{"formula": "HfS2", "sg": "P-3m1", "case": "with the lattice vectors of HfSe2", "xc": "optB88-vdW", "electron effective mass m* [m0]": 0.78}
{"formula": "C2H7N3O2", "sg": "P-1", "xc": "rev-vdW-DF2", "electron effective mass m* [m0]": 3.57}
{"formula": "CsAlS2", "sg": "C2/c", "case": "-2.25% uniaxial strain along [010], other dimensions held", "xc": "GLLB-SC", "electron effective mass m* [m0]": 0.37}
{"formula": "SrSiCl6", "sg": "Fm-3m", "case": "with the lattice vectors of BaSiCl6", "xc": "LDA", "electron effective mass m* [m0]": 0.44}
{"formula": "C20H8N2S4", "sg": "P21", "case": "at 3 GPa", "xc": "r²SCAN+D3(BJ)", "electron effective mass m* [m0]": 6.19}
{"formula": "Ac2SiI2", "sg": "P-3m1", "case": "under biaxial strain of -1% in the (0001) plane", "xc": "rev-vdW-DF2", "remark": "doubtful: the gap is so narrow that the bands may be inverted", "electron effective mass m* [m0]": 0.25}
{"formula": "SF6", "sg": "Im-3m", "case": "at 6 GPa", "xc": "MN15-L", "electron effective mass m* [m0]": 0.62}
{"formula": "In2AgLiSe4", "sg": "I-4", "xc": "HISS", "electron effective mass m* [m0]": 0.18}
{"formula": "Cd2PbSeTe2", "sg": "P3m1", "case": "pressure: 1 GPa", "xc": "r²SCAN+SOC", "electron effective mass m* [m0]": 1.28}
{"formula": "Al2CF2", "sg": "R-3m", "xc": "r²SCAN+rVV10", "electron effective mass m* [m0]": 0.48}
{"formula": "ZnSrSi2O6", "sg": "R-3", "case": "with the lattice vectors of SrZnC2O6", "xc": "SOGGA", "electron effective mass m* [m0]": 0.41}
{"formula": "C2H4P4", "sg": "Cc", "xc": "rVV10", "electron effective mass m* [m0]": 0.88}
{"formula": "C8H18N2Te4", "sg": "C2/m", "xc": "HSE12", "electron effective mass m* [m0]": 1.16}
{"formula": "PdSeBr", "sg": "C2/m", "xc": "MS2", "electron effective mass m* [m0]": 0.48}
{"formula": "C34H22S4", "sg": "C2/m", "xc": "SCC-DFTB+LJ (tight binding)", "remark": "doubtful: the cell may not be fully relaxed", "electron effective mass m* [m0]": 6.85}
{"formula": "AlSiO3", "sg": "P-31m", "case": "+1.5% biaxial (0001) strain at constant perpendicular cell length", "xc": "r²SCAN-L", "remark": "doubtful", "electron effective mass m* [m0]": 1.18}
{"formula": "Pb3SnRb4Br12", "sg": "I4/m", "xc": "r2SCAN", "electron effective mass m* [m0]": 0.23}
{"formula": "BiYSr2O2Te3", "sg": "Cm", "xc": "r²SCAN+rVV10", "electron effective mass m* [m0]": 0.71}
{"formula": "ScCuSe2", "sg": "P3m1", "xc": "PBEsol", "electron effective mass m* [m0]": 0.64}
{"formula": "BiBa4Te2I", "sg": "I4/mmm", "xc": "PBEsol", "remark": "doubtful", "electron effective mass m* [m0]": 0.29}
{"formula": "HfAg3F7", "sg": "Cm", "case": "-2.4% strain applied along the [100] axis", "xc": "PBEsol", "electron effective mass m* [m0]": 0.67}
{"formula": "Ga2Y2Sc3N7", "sg": "R3m", "xc": "r2SCAN", "electron effective mass m* [m0]": 0.40}
{"formula": "Sr3TiPbO7", "sg": "I4mm", "xc": "PBEsol", "electron effective mass m* [m0]": 0.51}
{"formula": "Sr3ZrTi2O9", "sg": "Cmmm", "case": "at 6 GPa", "xc": "WC", "electron effective mass m* [m0]": 0.56}